{"compound": "alpha-cristobalite SiO2 (101) surface carrying 4.9 × 10¹⁴ single silanols/cm²", "system": "band of the bend of OH bonded to Si (2 modes per cell) at the reacting site after the step O-H* + Si(nPr)Cl3 → O-SiCl3* + C3H8, slab model with a cell area of 1.6 nm²", "method": "r2SCAN+rVV10", "remark": "such values missed their lab check in r2SCAN+rVV10; the product may have lower forms; less sure, as it couples to atoms that were held", "harmonic wavenumber of the lowest mode in the band [cm⁻¹]": 852, "ν̃_harm of the band's highest-wavenumber component [cm⁻¹]": 875, "harmonic wavenumber ν̃ probed by a surface-normal electric field [cm⁻¹]": 866, "harmonic vibrational frequency (E ∥ surface) [cm⁻¹]": 859}
{"compound": "Pt substituting for one Si atom in the top layer of the Ni/Si-terminated NiSi(111) surface", "system": "c > a > b cell setting, Pt does not stay on the site when relaxed", "method": "r2SCAN+rVV10 on rescaled rev-vdW-DF2 geometries", "remark": "the same calculation in rev-vdW-DF2 missed its lab check on pure metals; a host atom moved far off its site; metastable, as a structure with a displaced host atom lies lower", "E_f(Pt_Si) with respect to solid Pt and Si [eV]": 0.69, "energy change on moving the impurity to this site from an equivalent site 4.9 Å below the surface [eV]": -0.80}